RPBE predicts that Cu segregated at the Σ3 (111)[1-10] symmetric tilt grain boundary in fcc Ir (one solute atom per 0.77 nm²) (remark: the same calculation in r2SCAN missed its lab check) has an E_seg at the most favorable segregation site, relative to a substitutional site in bulk Ir (negative if bound) of -0.20 eV.

PBEsol gives Al at the Ir(111)/TiN(111) coincidence interface with Ti-terminated TiN (one solute atom per 1.02 nm², matched at 16:13 surface cells, rotated by 13.9°, TiN strained by 0.8% and 0.8%) (remark: not checked against measurements; an idealized interface, with no sites tried inside the TiN) an E_seg at the most favorable segregation site, relative to a substitutional site in bulk Ir (negative if bound) of -0.05 eV.